Computed values

monoclinic (P21/c) Hf0.5Zr0.5O2 with Y on 12.5% of the cation sites, Ce on 6.25% of the cation sites and compensating vacancies on 3.12% of the O sites, stress-free, one quasi-random Hf13Zr13Y4Ce2O62 cell; r2SCAN+rVV10 (remark: the monoclinic phase is strongly distorted); crystal density 7.459 g/cm3; effective frequency of the polar phonons 322 1/cm
SiH3* on O-precovered Ru(0001), 5.9 O nm⁻², in-plane cell area 1.02 nm²; rev-vdW-DF2; adsorbate net charge from Bader charge analysis 0.23 e; work function shift upon adsorption -0.33 eV; wavenumber of the stiffest harmonic adsorbate mode 2158 1/cm
Pd-doped W(110) with 0.25 ML Pd substituted in the surface layer; DFT (PBEsol) (remark: the added element's arrangement is assumed); workfunction 4.83 eV
pristine (0001) facet of α-phase Al2O3, surface Al atom (bonded to 3 O, and to O of the adsorbate; 0.3 Å above the adsorbate-free surface's top heavy atom) beside intact adsorbed EtOH, coverage 0.73 × 10¹⁴ cm⁻²; r2SCAN ΔSCF on r2SCAN+rVV10 geometries (remark: its calibration, in a metal, may not carry over); Al 2p3/2 core-electron binding energy (CEBE) from the adsorbate-free substrate's vacuum level on a scale anchored to one measured line 78.60 eV
pre-reactive complex for gas-phase ligand exchange between CuCl and AlH(CH3)2 to form CuH and Al(CH3)2Cl, spin multiplicity 1; PW6B95-D3(BJ)//ωB97X-D3(BJ) (remark: not checked against measurements); ΔH(298 K) relative to separated reactants -151.3 kJ/mol
gas-phase reaction MoOCl4 + SiH3OH → Mo(OSiH3)(OH)Cl4, second reactant: a molecular model of a lone silanol, in its smallest model; surface modeled: silica; PBE0-D3(BJ)//ωB97X-D3(BJ) (remark: not checked against measurements); ΔH of reaction at 298 K 23.1 kJ/mol
single Zr adatom on a free-standing pristine 1T-HfS2 monolayer, adsorption geometry, 48-atom sheet under periodic boundary conditions; r2SCAN+rVV10; highest occupied molecular orbital (HOMO) energy with respect to the vacuum on the atom's side of the sheet -4.77 eV; energy of the lowest unoccupied state referenced to the atom-side vacuum level -4.50 eV
the gas-phase dissociation IrI(CO)2 → Ir(CO)2 + I; r2SCAN-D4//ωB97X-D3(BJ) (remark: not checked against measurements; includes a large, rough spin-orbit shift); BDE at 0 K 3.04 eV
amorphous In-Ga-Zn-O (In:Ga:Zn = 4:2:3), O atom (of a hydroxyl; neighbours In at 2.17 Å (which has 5 O), In at 2.32 Å (6 O), In at 2.34 Å (6 O); H at 0.974 Å; 0.97 Å from the defect) at interstitial H (charge +1; as a hydroxyl; nearest metals Zn at 2.4 Å, In at 2.4 Å, In at 2.7 Å, In at 2.8 Å and In at 3.0 Å); r2SCAN meta-GGA (remark: not checked against measurements; a learned potential made the glass; without the cell's charged background, about 0.2 eV higher per unit of positive charge; with the core hole its sign may differ); initial-state chemical shift of the O 1s binding energy from its mean in the defect-free film 0.54 eV; initial-state chemical shift of the O 1s XPS binding energy from the same atom's defect-free value 1.25 eV
SiH4 on Ni/Si-terminated NiSi(111) with preadsorbed Cp (1.3 nm⁻²), in-plane cell area 1.54 nm²; RPBE//rev-vdW-DF2 (remark: the same calculation in rev-vdW-DF2 missed its lab check on clean surfaces; an adsorbed state may be short-lived); adsorption energy, with more negative values meaning stronger binding 0.12 eV
clean Cu(111), S atom (bonded to 2 H, and to Cu of the surface) of intact adsorbed H2S, coverage 1.14 × 10¹⁴ cm⁻²; r2SCAN on r2SCAN+rVV10 geometries; ground-state Bader charge of S 0.07 e; QTAIM charge of S in the presence of the core hole, including the hole's charge -0.15 e; adsorbate Bader electron gain in the core-hole state (overstates charge transfer) 0.65
free pair of neutral xenon and mercury atoms, lowest state found, referenced to the free atoms; scalar-relativistic CCSD(T) (remark: not checked against measurements); two-body interaction energy at 1.1 Å separation 242.5 eV; two-body interaction energy at 1.2 Å separation 158.4 eV; two-body interaction energy at 1.3 Å separation 105.3 eV; two-body interaction energy at 1.4 Å separation 71.21 eV; two-body interaction energy at 1.5 Å separation 48.88 eV; two-body interaction energy at 1.6 Å separation 34.00 eV
amorphous In-Ga-Zn oxide (In:Ga:Zn = 1:2:1), O atom (bonded to 2 Ga and 1 Zn at 1.82 to 1.97 Å), defect-free, quenched sample 3; HSE06 on r2SCAN geometries (remark: such values missed their lab check; a learned potential made the glass); C_Q (e²qQ/h) of ¹⁷O 5.44 MHz
an isolated pair of neutral Os and Au atoms, lowest electronic state found, relative to the separate atoms; scalar-relativistic Hartree-Fock (remark: not checked against measurements; lacks spin-orbit coupling, which matters here); two-body interaction energy at 2 Å separation 3.560 eV; two-body interaction energy at 2.2 Å separation 0.728 eV; two-body interaction energy at 2.4 Å separation -0.418 eV
gaseous Hf(EtCp)(NMe2)⁻, anion of: (dimethylamido)(ethylcyclopentadienyl)hafnium; ωB97M-V//ωB97X-D3(BJ); spin multiplicity of the ground state 2
amorphous In-Ga-Zn-O (In:Ga:Zn = 1:3:6), O atom (bonded to 1 Ga and 2 Zn; 1.78 Å from the defect) at interstitial H (charge +1; as a hydroxyl; nearest metals Zn at 2.4 Å, Zn at 2.5 Å, Zn at 2.5 Å, Zn at 2.6 Å and Ga at 2.8 Å); r2SCAN meta-GGA (remark: such values missed their lab check; a learned potential made the glass); C_Q (e²qQ/h) of ¹⁷O -3.66 MHz; EFG asymmetry parameter η 0.88